Relaxed structures from a DFT study of the gas-phase protolysis Ti(N(CH3)2)2Cl2 + HCl → Ti(N(CH3)2)Cl3 + HN(CH3)2

They can include metastable forms and fragments. Learned potentials proposed many of the starting structures.

The products' complex (4 C, 3 Cl, 13 H, 2 N and 1 Ti atoms, singlet), relaxed in ωB97X-D3(BJ):
23
pbc="F F F"
Ti 0.331 -0.067 0.012
C -2.653 -1.064 0.875
H -2.216 -2.058 0.719
H -3.056 -0.701 -0.08
H -3.477 -1.135 1.605
N -1.611 -0.129 1.334
C -2.201 1.185 1.644
H -3.032 1.091 2.364
H -2.585 1.627 0.714
H -1.431 1.848 2.058
C 2.997 -0.41 -0.553
H 3.4 -1.272 -1.114
H 2.852 -0.727 0.488
H 3.738 0.408 -0.556
N 1.748 0.044 -1.162
C 1.936 0.463 -2.536
H 0.986 0.797 -2.968
H 2.664 1.293 -2.585
H 2.331 -0.374 -3.139
Cl -1.115 0.737 -1.502
Cl 0.453 -2.254 0.514
Cl 1.143 1.199 1.681
H -1.201 -0.503 2.187
